compound  symmetry  case  theory  remark  result  experiment
CdO<sub>6</sub>Sn<sub>3</sub>Zn<sub>2</sub>  Cmm2, No. 35  -  vdW-DF-cx  doubtful: it includes the strain energy of another functional's geometry  enthalpy of formation -1.14 eV per atom  -
Hf2ZrVN4  Pmmm  -  hybrid DFT (HSE06)  -  average volume per atom 11.2 Å³/atom  -
GaInO<sub>4</sub>Zn  R3m, No. 160  sheared by +3% between the [11-20] and [1-100] axes  vdW-DF-C09  -  effective mass of electrons 0.19 m_e  unstrained GaInO4Zn (amorphous): electron mass 0.34 m_e
WCo7  Fm-3m  +2% biaxial strain in the (001) plane  DFT (PBEsol)  -  strain energy per atom 6.564 meV per atom; avg. in-plane stress (+ = tension) 5.090 GPa  -